Calculated properties

Q: What does DFT (r2SCAN) give for the recoil ejection of AlF from the surface of α-Al₂O₃(0001) originally bare, then O → 2 F substitution at 7.3 per nm² (kick along the outward normal to the group AlF as a whole with ligands that it shared with its neighbours, which has 2 Al-O, 3 Al-F and 1 F-Al bonds to the surface and whose Al lies 1.30 Å below the highest atom, 1.37 nm² cell at 0 K)?
A: The mean length of its Al-O bonds to the surface (before the kick) is 1.92 Å, the mean length of its Al-F bonds to the surface (before the kick) is 1.82 Å, the length of its F-Al bond to the surface (before the kick) is 1.86 Å, the Al-F bond length within the group (before the kick) is 1.75 Å, the total Bader charge of the group (before the kick) is 1.68 e and the Bader charge of the kicked Al (before the kick) is 2.54 e.